Formula, Symmetry, Functional, Result
ZnNi2O4, "I4_1/amd, no. 141", r2SCAN+U, Ni NQCC (absolute value) 18.6 MHz; position of the highest-frequency peak in the nickel NQR spectrum 9.44 MHz; Vzz at the O nucleus -4.79 ×10²¹ V/m²; η of the EFG at O 0.12; O NQCC (absolute value) 2.96 MHz; position of the highest-frequency peak in the oxygen NQR spectrum 0.886 MHz
Sc5Ni2Sb, I4/mcm, r²SCAN, Sb NQCC (absolute value) 15.1 MHz; position of the highest-frequency peak in the antimony NQR spectrum 4.54 MHz
Mg2Au5Ga, "I4/mmm, no. 139", r²SCAN, Ga NQCC (absolute value) 11.8 MHz; position of the highest-frequency peak in the gallium NQR spectrum 5.88 MHz
CaNi2Cu10, "Fmmm, no. 69", r²SCAN, Ni NQCC (absolute value) 7.30 MHz; position of the highest-frequency peak in the nickel NQR spectrum 3.99 MHz
HgInGaCl4, "C2/m, no. 12", r2SCAN+rVV10, Ga NQCC (absolute value) 10.4 MHz; position of the highest-frequency peak in the gallium NQR spectrum 5.69 MHz
ZrAu4Ga2, "R-3m, no. 166", r²SCAN, Ga NQCC (absolute value) 11.0 MHz; position of the highest-frequency peak in the gallium NQR spectrum 5.51 MHz
Sr4Mn3Ge3O15, "P6_3/m, no. 176", r2SCAN+U, Ge NQCC (absolute value) 20.0 MHz; position of the highest-frequency peak in the germanium NQR spectrum 3.32 MHz
SrNiIrCu, "R3m, no. 160", r²SCAN, Ni NQCC (absolute value) 32.7 MHz; position of the highest-frequency peak in the nickel NQR spectrum 16.3 MHz; Vzz at the Cu nucleus 3.10 ×10²¹ V/m²; η of the EFG at Cu 0.00; Cu NQCC (absolute value) 16.5 MHz; position of the highest-frequency peak in the copper NQR spectrum 8.24 MHz